Calculated properties

| compound | symmetry | case | method | remark | result |
|---|---|---|---|---|---|
| hexagonal NaSrP (11-20) surface | #189 | - | r²SCAN | may be polar | surface energy 0.8 J/m2 |
| trigonal Hf6In2N (10-10) surface | #164 | - | r²SCAN | - | adsorption energy of the undissociated H2 molecule with the r²SCAN meta-GGA -0.33 eV |
| hexagonal BaAg3Cd2 (20-21) surface | #191 | - | r²SCAN | - | surface energy 0.7 J/m2 |
| orthorhombic Ca5Ga6O14 | #36 | zinc interstitial (Zn_i) | r2SCAN, against HSE06's band edges | - | depth of the deepest CTL from the closest band edge 1.32 eV |
| tetragonal AgZn2AlTe4 | #121 | - | r²SCAN | - | net magnetization 0.0 μB per atom |
| tetragonal SrCu2GeS4 (001) surface | #121 | - | r2SCAN+rVV10 | - | ionization energy 5.3 eV |
| hexagonal V5P3N | #193 | compare: mixture | RPBE | - | V_RPBE 11.75 A^3/atom; E_form (GGA-RPBE) -0.779 eV atom⁻¹; maximum atomic moment m_max at the RPBE level 0.00 μ_B |
| tetragonal Ni3Si | #139 | - | r²SCAN | - | B0 239 GPa |